1. gas-phase dissociative electron attachment e⁻ + Al(EtCp) → Al + EtCp⁻: PBE0-D3(BJ)//ωB97X-D3(BJ) (remark: not checked against measurements) 0 K thermochemical threshold energy 2.27 eV
2. O-vacancy defect near the interface of an amorphous ZrO2 film on amorphous Al2O3, 0.6 Å into the amorphous ZrO2 from interface 2, at a site bonded to 1 Al + 3 Zr: hybrid DFT (HSE06) (remark: one site in one model; a metastable level; a nearby site is lower; a lower state of another sort isn't counted; a lower structure may be missing; this method missed its lab check) trap energy E_T − E_V for the +2/+1 transition, with respect to the a-ZrO2 valence band 3.55 eV, E_CBM(a-ZrO2) − ε(+2/+1) 1.51 eV, trap energy E_T − E_V for the +2/+1 transition, with respect to the a-Al2O3 valence band 3.15 eV, E_CBM(a-Al2O3) − ε(+2/+1) 2.28 eV
3. SiCl2 adsorbed on Si-terminated ZrSi2(021) (axes c < a < b): rev-vdW-DF2 (remark: this method missed its lab check) adsorption energy E_ads (negative = bound) -2.33 eV, energy of formation from HCl(g), SiH4(g) and H2(g) -2.52 eV
4. cleavage of hydrogen from surface-bound NH2, with NH and H both staying adsorbed, on tetragonal WSi2(112) terminated by silicon: harmonic transition-state theory on RPBE//rev-vdW-DF2 (remark: the surface itself rearranges) lg(k_fwd/s⁻¹) at 200 °C -6.9, lg(k_fwd/s⁻¹) at 300 °C -3.6, lg(k_fwd/s⁻¹) at 400 °C -1.3, log₁₀(k_−1/s⁻¹), reverse step, per site with θ = 1 for each reacting adsorbate, T = 300 °C -1.8
5. nickel cluster containing 5 atoms, supported on molybdenum(110), lowest heaped or upright form: r2SCAN+rVV10 shortest Ni-Ni distance in the cluster 2.28 Å, min. distance to a surface molybdenum atom 2.37 Å, total Bader charge of the cluster -1.38 e, sum of the Hirshfeld spin moments of the cluster atoms 1.1 Bohr magnetons, adhesion energy relative to the free cluster frozen in its supported geometry (positive = bound) 12.54 eV
6. TiAlN2 (titanium aluminum nitride) in No. 141, Cu interstitial (Cu_i), an ordered alloy: PBEsol on r2SCAN geometries (remark: not checked against measurements) solution energy of Cu relative to bulk Cu 7.56 eV
7. interstitial H in amorphous InGaZnO4 of low density (4.75 g/cm³), mean over O sites bonded to 3 In + 1 Zn: DFT (r2SCAN) (remark: a learned potential made the glass; not checked against measurements) energy referenced to the average over O sites, charge +1 0.15 eV
8. Ge(100)-(2×1) surface made up of H–Ge–Ge–OH dimers with all OH groups on one side of the row, band of the O-H stretch of OH bonded to Ge (4 modes per cell), 1.3 nm² cell: rev-vdW-DF2 average length of the stretching bonds 0.976 Å
9. β-silicon nitride, pair made of an O interstitial and C at the N position (O_i–C_N), charge +1, Cs symmetry, local vibrational mode: the 2nd highest of 2, in a phonon gap: DFT (r2SCAN) (remark: its lab check passed, but had no case like this) change in harmonic wavenumber when the defect's carbon-12 atom is replaced by carbon-13 -8.6 cm^-1, isotopic shift in harmonic frequency when the defect's ¹⁶O is replaced by ¹⁸O -14.9 cm^-1, harmonic frequency shift on substituting ³⁰Si for ²⁸Si at a neighboring site 1.63 Å from the defect O atom -8.2 cm^-1
10. reaction PFBr2(g) → PFBr(g) + Br(g): B2GP-PLYP-D3(BJ)//ωB97X-D3(BJ) (remark: not checked against measurements) bond dissociation energy at 0 K 2.70 eV
11. gas-phase reaction GaH3 + NH3 → GaH2(NH2) + H2: CCSD(T)//PBE0-D3(BJ) (remark: not checked against measurements) enthalpy change of the reaction at 298 K -45.5 kJ mol⁻¹
12. HfF4(100) surface, top Hf atom (originally bonded to 6 F) carrying 4 I (the surface has 4 F fewer), 1.52 nm² cell: r2SCAN+rVV10 q_Bader(Hf) 2.27 e, total Bader charge of the ligands -2.01 e, outward displacement of the Hf atom 1.53 Å, minimum Hf-surface bond length 2.09 Å, number of bonds anchoring the hafnium atom to the surface that remain 2
13. monoclinic hafnium oxide, Cu interstitial (Cu_i), charge 0, spin 1/2, about C1 symmetry, nucleus: Hf with 7 O at 2.08 to 2.26 Å and 1 Cu at 2.70 Å, 2.7 Å from the atom with the most spin: DD-PBE0 on HSE06 geometries (remark: hardly checked against measurements for such a metal; this charge is never the stable one; the orbital term is left out, and may be large; the isotropic part lacks core polarization) isotropic component of the ¹⁷⁷Hf hyperfine tensor -2.98 MHz, dipolar ¹⁷⁷Hf hyperfine coupling constant T (A∥ = a_iso + 2T) 4.02 MHz
14. gamma-TiAl in P4/mmm, r2SCAN structure: HSE06 + Boltzmann transport with a constant mean free path (remark: the same calculation in r2SCAN missed its lab check) Hall carrier density at 295 K from the absolute value of the average Hall coefficient 18.7 ×10²² cm⁻³, μ_H/λ at 295 K (mean free path λ in nm) 0.346 cm²/Vs
15. gas-phase reaction GaEt3(OMe2) → GaEt3 + Me2O: PBE0-D3(BJ) interatomic distance from gallium to the oxygen atom of the leaving ligand in the reactant 2.230 Å, total Mayer-Wiberg bond order to the leaving ligand 0.27, relaxed bond force constant k_relaxed for the bond that dissociates 41 N/m, q_Bader(LG), reactant (LG = leaving group) 0.04 e, electronic bond dissociation energy without fragment relaxation 67 kJ mol⁻¹
16. Ru(0001), with a quarter layer of O in hcp hollows (2×2), Pt atom (in C9H15Pt; bonded to 8 C) of the adsorbed product of the step Pt(MeCp)Me3 → C9H15Pt* + H* (Pt(MeCp)Me3 dissociates at a C-H bond of the ring's methyl), coverage 0.99 per nm²: PBEsol ΔSCF on r2SCAN+rVV10 geometries (remark: not checked against measurements; the product may have lower forms; less sure for a transition metal in a compound) core-level Pt 4f7/2 binding-energy shift (relative to Pt bonded to 8 C in gaseous Pt(MeCp)Me3, after adding the adsorbate-free surface's work function) -0.34 eV
17. clean Cu(100), O atom (in ClMoO2; bonded to Mo, and to 2 Cu of the surface) of reacted MoO2Cl2 (split into ClMoO2 (on Cu) and Cl (on Cu)), coverage 0.99 per nm²: r2SCAN ΔSCF on r2SCAN+rVV10 geometries (remark: not checked against measurements; other products may be lower) O 1s XPS chemical shift referenced to O bonded to Mo in the free MoO2Cl2 molecule after addition of the adsorbate-free surface's work function -3.46 eV, O 1s CLS in the initial-state approximation, relative to O bonded to Mo in gas-phase MoO2Cl2, after addition of the adsorbate-free slab's work function -0.33 eV, final-state effect on the O 1s core-electron binding energy shift from O bonded to Mo in gaseous MoO2Cl2, with energy scales aligned by adding the adsorbate-free surface's work function -3.13 eV
18. hydroxyl-terminated α-Al2O3(0001) (15.3 μ-OH/nm²), band of the bend of CH bonded to two C (mixed with the skeletal bend at CH bonded to two C and Hf; the 4th highest in wavenumber of 7 such; one mode per cell) at the reacting site after the step O-H* + Hf(MeCp)2Me(OMe) → O-Hf(MeCp)2(OMe)* + CH4, 1.4 nm² cell: rev-vdW-DF2 (remark: such values missed their lab check in r2SCAN+rVV10; the product may have lower forms) harmonic frequency ω 931 cm^-1
19. decomposition of adsorbed Ni(CH3CH(CH3)NC(CH2)NCH(CH3)CH3) to an adsorbed Ni atom and adsorbed CH3CH(CH3)NC(CH2)NCH(CH3)CH3 on the Si-terminated (111) surface of NiSi2: harmonic transition-state theory on rev-vdW-DF2 (remark: this method missed its lab check on barriers; no saddle was found on the path) lg(k_fwd/s⁻¹) at 200 °C 10.9, lg(k_fwd/s⁻¹) at 300 °C 11.5, lg(k_fwd/s⁻¹) at 400 °C 11.9, log₁₀(k_−1/s⁻¹), reverse step, per site with θ = 1 for each reacting adsorbate, T = 300 °C 9.5
20. amorphous indium-gallium oxide (1:2 In:Ga), O atom (bonded to 2 In and 1 Ga at 1.89 to 2.10 Å), defect-free, quenched sample 2: LAK on r2SCAN geometries (remark: such values missed their lab check; a learned potential made the glass) ¹⁷O quadrupole coupling constant (C_Q) 4.59 MHz
21. gaseous methanethiol (MeSH), S atom (bonded to H and C), isolated molecule: HSE06 ΔSCF on r2SCAN+rVV10 geometries S 2p3/2 XPS binding energy on the vacuum scale with single-line experimental calibration 169.47 eV, S 2p3/2 core-level shift with respect to S bound to 2 H atoms in gaseous H2S -0.73 eV
22. B4C in Cm, As on C's site, on the 2a site with 6 B neighbours at a mean 1.74 Å, with the pure elements as reservoirs: rev-vdW-DF2 with HSE06 band edges (remark: not converged with the cell's size; not checked against measurements) formation energy ΔE_f with the Fermi level at the center of the bandgap 3.23 eV, thermodynamically stable charge state at E_F = E_VBM + E_g/2 1 e
23. Ti-alloyed Rh(111), with a top-layer Ti fraction of 0.25: RPBE (remark: the added element's arrangement is assumed) E_vac − E_F 4.71 eV
24. iridium in No. 225, [11-2]-oriented open step edge on the (111) face, unreconstructed, one layer high: RPBE on rescaled PBEsol geometries (remark: not checked against measurements; not resolved from the numerical error) prefactor A of the repulsive energy per unit length A/w² between steps a distance w apart 499 meV Å